## MoHfO4 (Cmmm), (100) surface plane, 10.0 Å thick layer
GGA-PBEsol results
D(E) averaged from about 0.2 eV below to about 0.2 eV above EF: 0.417 states/eV per atom
spin polarisation near the Fermi level: 90.66 %
maximum local spin moment: 1.327 μB

## Al7Ag5 (P2/m)
LAK results
D(E) averaged from about 0.4 eV below to about 0.4 eV above EF: 0.324 states/eV per atom